Computed values

crystal; case; functional; remark; mean bond distance from Sb in the top atomic layer to neighbouring host atoms [Å]; mean host–Sb bond length for substitutional Sb in the third atomic layer under a dimer row [Å]
clean Si(001)-2×1 at an in-plane strain of +3.0%; neutral Sb atom on Si's site, 2.51 nm² surface cell; r2SCAN+rVV10; "a bare dimer is flat rather than buckled in some state; a structure isn't fully relaxed; on this stretched face a flat dimer may be lower; the reference has a trapped carrier, so it depends on that one's depth"; 2.64; 2.79